Calculated properties

According to r2SCAN+U, orthorhombic Sr2FeO3 in Immm, orthorhombic has a mean on-site force constant Φ_ii of Sr of 124 N/m, a mean on-site force constant Φ_ii of Fe of 197 N/m and a mean on-site force constant Φ_ii of O of 125 N/m.
According to r2SCAN+U, triclinic CrVMoO7 in P-1, triclinic has a √⟨u_a²⟩ of Cr at 298 K of 0.069 angstrom, a Cr rms displacement from equilibrium along b, ⟨u_b²⟩^(1/2), at 298 K of 0.071 angstrom, a u_rms,∥c(Cr, 298 K) of 0.077 angstrom, a √⟨u_a²⟩ of V at 298 K of 0.073 angstrom, a V rms displacement from equilibrium along b, ⟨u_b²⟩^(1/2), at 298 K of 0.069 angstrom and a u_rms,∥c(V, 298 K) of 0.069 angstrom.
At the HSE06 with spin–orbit coupling level, electrons in LaMgGa in P-62m shows a 600 K Seebeck coefficient when doped to 1e+18 carriers per cubic centimeter of -9 μV K⁻¹, a 600 K Seebeck coefficient when doped to 1e+19 carriers per cubic centimeter of -10 μV K⁻¹, a 600 K Seebeck coefficient when doped to 1e+20 carriers per cubic centimeter of -25 μV K⁻¹ and a 600 K Seebeck coefficient when doped to 1e+21 carriers per cubic centimeter of -60 μV K⁻¹.
According to r2SCAN, Hf2ZrN2 in R-3m has a thermal pressure coefficient along the a axis at room temperature of 4.0 MPa/K, a thermal pressure coefficient along the b axis at room temperature of 4.0 MPa/K and a thermal pressure coefficient along the c axis at room temperature of 4.0 MPa/K.
At the HSE06 with spin–orbit coupling level, electrons in TaO(PO4) in Pnma shows a 300 K Seebeck coefficient when doped to 1e+18 carriers per cubic centimeter of -632 μV K⁻¹, a 300 K Seebeck coefficient when doped to 1e+19 carriers per cubic centimeter of -435 μV K⁻¹, a 300 K Seebeck coefficient when doped to 1e+20 carriers per cubic centimeter of -249 μV K⁻¹ and a 300 K Seebeck coefficient when doped to 1e+21 carriers per cubic centimeter of -77 μV K⁻¹.
According to r2SCAN, tetragonal LiGeBO4 in I-4, tetragonal has a phonon free energy at 50 K of 98 meV atom⁻¹, a phonon free energy at 100 K of 98 meV atom⁻¹, a phonon free energy at 200 K of 93 meV atom⁻¹, a phonon free energy at 298 K of 83 meV atom⁻¹, a phonon free energy at 600 K of 22 meV atom⁻¹ and a phonon free energy at 1000 K of -110 meV atom⁻¹.
According to r2SCAN+rVV10, rhombohedral Ca4MgSe5 in R-3m, rhombohedral has a phonon free energy at 50 K of 29 meV atom⁻¹, a phonon free energy at 100 K of 25 meV atom⁻¹, a phonon free energy at 200 K of 6 meV atom⁻¹, a phonon free energy at 298 K of -24 meV atom⁻¹, a phonon free energy at 600 K of -160 meV atom⁻¹ and a phonon free energy at 1000 K of -400 meV atom⁻¹.
At the HSE06 with spin–orbit coupling level, holes in rhombohedral Ge2O3 in R-3, rhombohedral shows a 900 K Seebeck coefficient when doped to 1e+18 carriers per cubic centimeter of 595 μV K⁻¹, a 900 K Seebeck coefficient when doped to 1e+19 carriers per cubic centimeter of 398 μV K⁻¹, a 900 K Seebeck coefficient when doped to 1e+20 carriers per cubic centimeter of 212 μV K⁻¹ and a 900 K Seebeck coefficient when doped to 1e+21 carriers per cubic centimeter of 101 μV K⁻¹.
At the r2SCAN level, Nb2B3 in Cmcm shows a root-mean-square displacement of Nb along one axis at 0 K of 0.029 angstrom and a root-mean-square displacement of B along one axis at 0 K of 0.053 angstrom.
At the r2SCAN level, Sr3MgIrO6 in R-3c shows a mean on-site force constant Φ_ii of Sr of 119 N/m, a mean on-site force constant Φ_ii of Mg of 128 N/m, a mean on-site force constant Φ_ii of Ir of 649 N/m and a mean on-site force constant Φ_ii of O of 163 N/m.
According to r2SCAN+rVV10, monoclinic Ru(SO4)2 in C2/m, monoclinic has a volume of 12.7 Å³/atom.
At the r2SCAN with spin–orbit coupling level, holes in orthorhombic BaCa2PdO5 in Immm, orthorhombic (remark: The undoped crystal's own electrons and holes change the coefficient by 10 μV/K or more up to 10²⁰ per cm³ at 300 K, up to 10²¹ at 600 K and up to 10²¹ at 900 K, and the second set's often at heavier doping and lower temperature too. Those values, of which some even have their sign reversed, hang on the overlap, and on giving electrons and holes the same relaxation time. r2SCAN can close a real gap. HSE06 gives these bands a gap of 1.29 eV) shows a 900 K Seebeck coefficient when doped to 1e+18 carriers per cubic centimeter of -134 μV K⁻¹, a 900 K Seebeck coefficient when doped to 1e+19 carriers per cubic centimeter of -133 μV K⁻¹, a 900 K Seebeck coefficient when doped to 1e+20 carriers per cubic centimeter of -128 μV K⁻¹ and a 900 K Seebeck coefficient when doped to 1e+21 carriers per cubic centimeter of -7 μV K⁻¹.
According to r2SCAN, tetragonal Cu2InAlSe4 in I-4, tetragonal has a highest polar LO phonon frequency of 358 1/cm.
According to r2SCAN, cubic titanium monocarbide has a temperature coefficient of resistance (TCR) at room temperature of 0.56 % per K, an electrical resistivity at 77 K of 0.40 uOhm cm, a 8 nm wire resistivity at room temperature along the best of three axes of 32 uOhm cm, an electronic mean free path λ at room temperature weighted by contribution to the current of 23 nm, a transport relaxation time τ_tr (Drude model, 300 K) of 29 fs and a Wiedemann–Franz estimate of κ_e at room temperature of 63 W/(m K).
At the r2SCAN+rVV10 level, monoclinic MgPSe2S in C2/m, monoclinic (at 600 K) shows a κ_L of 2.6 W/(m K), a lattice contribution to thermal conductivity in the isotopically pure limit of 2.6 W/(m K), a phonon thermal conductivity κ_ph in grains of size 100 nm of 1.9 W/(m K), a lattice component of thermal diffusivity of 1.5 mm²/s, an isochoric heat capacity per unit volume of 1.74 MJ/(m³ K) and a heat-capacity-weighted relative anharmonic linewidth (% of phonon frequency) of 3.9.
At the r2SCAN level, rhombohedral PdRuF6 in R-3, rhombohedral shows an energy above the hull (EAH) of 0.0 meV atom⁻¹, a cohesive energy (E_coh) of 3.74 eV/atom and a crystallographic density D_x of 5.09 g/cc.
At the r2SCAN level, α′-gallium sesquisulfide in Cc, monoclinic (remark: signs depend on the cell's orientation) shows an electrooptic constant r53 of 0.54 pm/V, an electrooptic constant r11 of 0.53 pm/V, an electrooptic constant r62 of 0.09 pm/V and an electrooptic constant r21 of 0.06 pm/V.
At the r2SCAN level, tetragonal Nb4CuSi in P4/mcc, tetragonal shows a ħω_p of 3.2 eV, a r.m.s. band velocity at the Fermi level of 0.27 ×10⁶ m/s, a logarithmic moment ω_ln of the Eliashberg function of 17 meV, an Allen–Dynes root-mean-square phonon frequency ω_2 of 19 meV, an electron-phonon coupling constant λ times mean square phonon energy of 250 meV² and a phonon energy at which the cumulative electron-phonon coupling λ(ω) reaches half its total of 16 meV.
At the HSE06 level, CdBeS2 in Pna21 shows an ε_inf of 5.16, an index of refraction (n) of 2.27, an optical birefringence of 0.053, a reflectivity below the band gap of 0.151 and an electronic polarizability volume of 10.6 Å³ per formula unit.
According to r2SCAN+rVV10, orthorhombic VSbSe3 in Pnma, orthorhombic has a V-projected mean phonon frequency of 219 1/cm, a Sb-projected mean phonon frequency of 108 1/cm and a Se-projected mean phonon frequency of 147 1/cm.
At the r2SCAN level, GaAlAsP in R3m (remark: signs depend on the cell's orientation) shows a piezoelectric stress coefficient e15 of -0.07 C/m2, a piezoelectric stress coefficient e22 of -0.10 C/m2, a piezoelectric stress coefficient e31 of -0.07 C/m2 and a piezoelectric stress coefficient e33 of 0.12 C/m2.
According to r2SCAN+U, ZnNi2F6 in P42/mnm has a mean on-site force constant Φ_ii of Zn of 179 N/m, a mean on-site force constant Φ_ii of Ni of 234 N/m and a mean on-site force constant Φ_ii of F of 125 N/m.
At the r2SCAN level, hexagonal SrBe3O4 in P-62c, hexagonal shows a longitudinal piezoelectric e constant maximised over direction of 0.09 C/m2, a largest longitudinal piezoelectric modulus d of 0.4 pC/N, a largest shear component of the piezoelectric strain tensor of 0.8 pC/N, an absolute hydrostatic piezoelectric constant d_h of 0.0 pC/N, a maximum g_33 over all directions of 5.8 mV m/N and a square of the maximum thickness-mode electromechanical coupling factor of 0.0 %.
According to r2SCAN+U and HSE06, Fe2(HPO3)F2 in Pnma has an ε_inf of 2.77, a phonon contribution to the static permittivity of 4.15, an index of refraction (n) of 1.66, an optical birefringence of 0.066, a reflectivity below the band gap of 0.062 and an electronic polarizability volume of 9.00 Å³ per formula unit.